DFT results

Calculations on AuSi (Immm) with MS-PBEl yield a density of states within about 0.2 eV of the Fermi energy of 0.228 states/eV per atom and a Fermi-surface average of v_F of 7.712 10⁵ m/s. Calculations on LaPtGeN (P4/nmm) with HSE06 yield a density of states within about 0.2 eV of the Fermi energy of 0.274 states/eV per atom. With vdW-DF-cx, we obtain for ordered W0.75Mo0.25 (Cmcm, no. 63) a density of states within about 0.2 eV of the Fermi energy of 0.469 states/eV per atom. With LDA, we obtain for 4H-silver (-2.4% [11-20] uniaxial strain) a density of states within about 0.2 eV of the Fermi energy of 0.266 states/eV per atom, a Fermi-surface average of v_F of 13.72 10⁵ m/s and a σ (uniaxial, tension positive) of -2.761 GPa.